Compound  Space group  Method  Result
Ni4Ge3As9  Cm  r2SCAN  As 4s orbital occupancy per atom 1.7; As 4s-band center vs. EF (occupied states) -11.36 eV; As 4p orbital occupancy per atom 3.3; As 4p-band center vs. EF (occupied states) -4.03 eV
C12H8FN3  P-1  r²SCAN+rVV10  elastic constant C11 24.9 GPa; elastic constant C12 6.9 GPa; elastic constant C13 8.9 GPa; elastic constant C22 19.8 GPa; elastic constant C23 4.2 GPa; elastic constant C33 43.4 GPa
AuPd5Y2  I4/mmm  r2SCAN  reflectance (λ = 450 nm) 58 %; reflectance (λ = 550 nm) 54 %; reflectance (λ = 633 nm) 54 %; reflectance (λ = 650 nm) 54 %
IrSF  P3m1  r²SCAN+rVV10  me* 1.80 m_e
Zr6AlTe2  P-62m  r2SCAN  rigidity modulus 49.1 GPa; elastic modulus (E) 129 GPa; Poisson ratio (ν) 0.31; mass density 6.92 g/cm³; bulk modulus −V(∂P/∂V) 113 GPa; universal anisotropy index A^U 0.14
ordered La3GeSe0.5S1.5  C2/m  r²SCAN+rVV10  elastic constant C11 163 GPa; elastic constant C12 26.8 GPa; elastic constant C13 28.5 GPa; elastic constant C22 128 GPa; elastic constant C23 67.9 GPa; elastic constant C33 119 GPa
MgPtGa6  C2/m  r2SCAN  heat of formation -0.2 eV atom⁻¹
ZrSc3Sb4  Cmmm  r²SCAN+rVV10  rigidity modulus 45.4 GPa; elastic modulus (E) 114 GPa; Poisson ratio (ν) 0.26; mass density 5.94 g/cm³; bulk modulus −V(∂P/∂V) 79.3 GPa; universal anisotropy index A^U 1.3